rhombohedral AlScBi2O6 (R3) was studied in r2SCAN, where its theoretical least direct gap equals 3.51 eV.